Computed values

* SmTlTe2 (R-3m): GGA-PBEsol theoretical band gap 0.00 eV
* GeF4 (C2/c): DD-r²SCANH theoretical band gap 13.09 eV